According to r²SCAN, SrPdAu<sub>2</sub>Ge (space group Imm2) has an interband contribution to ε<sub>2</sub> at 0.5 eV of 60, an interband contribution to ε<sub>2</sub> at 0.75 eV of 30, an interband contribution to ε<sub>2</sub> at 1 eV of 21, an interband contribution to ε<sub>2</sub> at 1.25 eV of 19, an interband contribution to ε<sub>2</sub> at 1.5 eV of 14 and an interband contribution to ε<sub>2</sub> at 2 eV of 14. At the r²SCAN level, FeNi<sub>3</sub> (space group P-6m2) shows an interband contribution to ε<sub>2</sub> at 0.5 eV of 51, an interband contribution to ε<sub>2</sub> at 0.75 eV of 40, an interband contribution to ε<sub>2</sub> at 1 eV of 32, an interband contribution to ε<sub>2</sub> at 1.25 eV of 34, an interband contribution to ε<sub>2</sub> at 1.5 eV of 36 and an interband contribution to ε<sub>2</sub> at 2 eV of 23. At the r²SCAN level, Y<sub>2</sub>W<sub>2</sub>C<sub>3</sub> (space group C2/m) shows an interband contribution to ε<sub>2</sub> at 3 eV of 11 and an interband contribution to ε<sub>2</sub> at 5 eV of 8.5. At the r²SCAN level, Ca2Pt6P (space group C2/m) shows an interband contribution to ε<sub>2</sub> at 3 eV of 13 and an interband contribution to ε<sub>2</sub> at 5 eV of 6.4. At the r²SCAN level, ScCoAs<sub>2</sub> (space group P4/nmm) shows an interband contribution to ε<sub>2</sub> at 0.5 eV of 125, an interband contribution to ε<sub>2</sub> at 0.75 eV of 73, an interband contribution to ε<sub>2</sub> at 1 eV of 37, an interband contribution to ε<sub>2</sub> at 1.25 eV of 27, an interband contribution to ε<sub>2</sub> at 1.5 eV of 24 and an interband contribution to ε<sub>2</sub> at 2 eV of 16. At the r²SCAN level, GdNiSn (space group Pnma) shows an interband contribution to ε<sub>2</sub> at 0.5 eV of 40, an interband contribution to ε<sub>2</sub> at 0.75 eV of 24, an interband contribution to ε<sub>2</sub> at 1 eV of 20, an interband contribution to ε<sub>2</sub> at 1.25 eV of 18, an interband contribution to ε<sub>2</sub> at 1.5 eV of 18 and an interband contribution to ε<sub>2</sub> at 2 eV of 16. According to r²SCAN, Zr<sub>8</sub>ON<sub>2</sub> (space group C2/m) has an interband contribution to ε<sub>2</sub> at 0.5 eV of 51, an interband contribution to ε<sub>2</sub> at 0.75 eV of 44, an interband contribution to ε<sub>2</sub> at 1 eV of 32, an interband contribution to ε<sub>2</sub> at 1.25 eV of 27, an interband contribution to ε<sub>2</sub> at 1.5 eV of 23 and an interband contribution to ε<sub>2</sub> at 2 eV of 20. According to r²SCAN, Pt<sub>4</sub>Ag<sub>3</sub> (space group Cm) has an interband contribution to ε<sub>2</sub> at 3 eV of 11 and an interband contribution to ε<sub>2</sub> at 5 eV of 4.9.